Simulation summary

| formula | space group | case | method | remark | result |
|---|---|---|---|---|---|
| hexagonal GaN | - | W interstitial, overall spin moment 2 μB when the defect charge is +2, 1 μB when it is +1, metastable arrangement when it is +2 | DD-r²SCAN | other motions may carry the capture; the carrier changes its orbital on the way; such barriers missed their lab check, and real ones can be far lower | Marcus barrier height for hole trapping at the defect with charge +1 0.50 eV |
| monoclinic HfO$_{2}$ | P2$_{1}$/c | Cd-on-Hf substitution, net magnetization 1 μB (q = -1), 0 μB (q = -2) | HISS | one charge is never the lowest (negative U); the host also self-traps holes; such barriers missed their lab check, and real ones can be far lower | Marcus barrier height for hole trapping at the defect with charge -2 0.02 eV |
| 4H-SiC | - | carbon divacancy, both on k sites of C, spin moment 0 μB in charge state 0 and 1 μB in charge state -1 | DD-r²SCAN | such barriers missed their lab check, and real ones can be far lower | Marcus barrier for electron capture in charge state 0 0.17 eV; Marcus barrier height for hole trapping at the defect with charge -1 2.16 eV |
| α-Al2O3 | R-3c | interstitial Ir, net spin 0 μB at charge +1 and 1 μB at charge 0 | DD-r²SCAN | one charge is never the lowest (negative U); such barriers missed their lab check, and real ones can be far lower | Marcus barrier for electron capture in charge state +1 0.22 eV; Marcus barrier height for hole trapping at the defect with charge 0 2.04 eV |
| diamond cubic Si | Fd-3m | Ag on a lattice site, net magnetization 1 μB (q = 0), 2 μB (q = -1) | DD-r²SCAN | the spin is unsure; other motions may carry the capture; such barriers missed their lab check, and real ones can be far lower | Marcus barrier height for hole trapping at the defect with charge -1 0.82 eV |
| β-Ga$_{2}$O$_{3}$ | C2/m | C interstitial, overall spin moment 1 μB when the defect charge is +3, 0 μB when it is +2, metastable arrangement when it is +3 | DD-r²SCAN | one charge is never the lowest (negative U); other motions may carry the capture; one vibration describes it poorly; such barriers missed their lab check, and real ones can be far lower | Marcus barrier for electron capture in charge state +3 0.34 eV |
| InGaZnO4 | P2/m | vacancy of Ga, with its cations ordered, net spin 0 μB at charge -1 and 1 μB at charge -2, in a metastable form at charge -1 | HSE | one charge is never the lowest (negative U); the same atoms are lower as another defect; a lower electronic state was found; other motions may carry the capture; the carrier changes its orbital on the way; such barriers missed their lab check, and real ones can be far lower | Marcus barrier for electron capture in charge state -1 1.58 eV |
| monoclinic ZrO2 | P21/c | Ru on Zr's site, net spin 0 μB at charge -2 and 1 μB at charge -3 | HSE | a lower electronic state was found; one charge is never the lowest (negative U); one vibration describes it poorly; the host also self-traps holes; from an extrapolated curve; such barriers missed their lab check, and real ones can be far lower | Marcus barrier height for hole trapping at the defect with charge -3 0.82 eV |